According to PBEsol, cubic HoNiBi in F4̄3m has a net moment of 1.27 μB/atom.

According to SevenNet-l3i5 (machine-learned potential), monoclinic RbCo₃O₆ in C2/m has a volume of 14.0 Å³/atom.